Simulation summary

r2SCAN molecular dynamics predicts that the recoil ejection of O from the surface of α-cristobalite SiO$_2$(101) surface with 4.9 F atoms per nm² (11.92 eV primary knock-on atom O, 1.42 Å deeper than the outermost atom, 2 O–Si bonds to the slab, directed along the normal toward vacuum, 1.63 nm² cell, 0 K, one simulation) has a normal kinetic energy of the O atom at 92.49 fs of 0.19 eV and a normal kinetic energy of the O atom at 128.42 fs of 0.17 eV. r2SCAN molecular dynamics gives the recoil ejection of O from the surface of bare rutile SnO2(110) (6.169 eV O recoil perpendicular to and away from the surface, outermost site, 2 O–Sn surface bonds, cell area 1.29 nm², 0 K, one run) a normal kinetic energy of the O atom at 6.53 fs of 4.53 eV, a normal kinetic energy of the O atom at 14.99 fs of 2.34 eV, a normal kinetic energy of the O atom at 26.75 fs of 1.16 eV, a normal kinetic energy of the O atom at 40.36 fs of 0.64 eV and a normal kinetic energy of the O atom at 61.36 fs of 0.42 eV.